When an IrO2(110) [P4_2/mnm]/NaBr(100) [Fm-3m] junction is calculated with r2SCAN+rVV10, the shortest distance across is 2.28 Å and the interface dipole is 1.64 eV.